First-principles data

compound  case  method  remark  infrared intensity (per cell, field normal to the surface) [km/mol]
α-cristobalite SiO2(101) with 4.9 single silanols per nm²  band of the antisymmetric Si-O stretch of O bonded to Mg and two Si (mixed with the bend of OH bonded to Si; 2 modes per cell) at the reacting site before the step Mg-O-H* + Hf(NMe2)4 → Mg-O-Hf(NMe2)3* + HNMe2 (earlier: MgCp2 binds at O-H and loses Cp as CpH, then H2O replaces the grafted group's Cp with OH, releasing CpH), 1.6 nm² cell  rev-vdW-DF2  not checked against measurements; other bonds also changed, which the equation doesn't show  30